First-principles data

Task: estimate the HSE06 result for a Rh substitutional on Sc (Rh_Sc) in bixbyite Sc2O3 (at the 8a Wyckoff position with 6 O nearest neighbours, average distance 2.12 Å).
Answer: distance from the Rh atom to its nearest neighbour, O (charge -1) 2.13 Å, displacement of the Rh atom from the lattice site (charge -1) 0.00 Å, distance from the Rh atom to its nearest neighbour, O (charge -2) 2.36 Å, displacement of the Rh atom from the lattice site (charge -2) 0.01 Å, distance from the Rh atom to its nearest neighbour, O (charge -4) 2.05 Å and displacement of the Rh atom from the lattice site (charge -4) 1.22 Å